Computed values

1. amorphous HfO2 with 6.7 OH per nm², HfCl4 adsorbed on a full inhibitor layer of isopropanol (bound by iPrOH + OH* → C3H7O* + H2O; 5.0 per nm²), 1.19 nm² cell: transition-state theory on r²SCAN+rVV10 (remark: not checked against measurements; one patch of a glass that a learned potential made; with estimated vibrations) lg(k_des/s⁻¹), molecular desorption, T = 150 °C 12.4